First-principles data

| Crystal | Symmetry | Theory | Elastic Debye temperature [K] |
|---|---|---|---|
| Al3Sb2As | Cm | MACE-MPA-0 (machine-learned potential) | 283.2 |
| MgZr2O5 | Cmcm | SevenNet-0+D3(BJ) (machine-learned potential) | 491.0 |
| YCuP | P-6m2 | HISS | 475.2 |
| VReSb4 | Cm | DFT-PBEsol | 294.7 |
| Ag2CuAl | P4mm | DFT-PBEsol | 282.6 |
| BaTa2O6 | P-31m | DFT-PBEsol | 309.6 |
| HfZrAsP | R3m | DFT-PBEsol | 395.7 |
| BaSrAlTaO6 | F-43m | DFT-PBEsol | 561.9 |
| Li2MgZnN2 | R3m | DFT-PBEsol | 742.0 |
| RbScIn2Cl6 | R3 | DFT-PBEsol | 97.87 |
| GaNbO4 | I-4 | PET-MAD-S 1.6 (machine-learned potential) | 228.2 |
| Ca2MgTe3 | P-3m1 | DFT-PBEsol | 253.9 |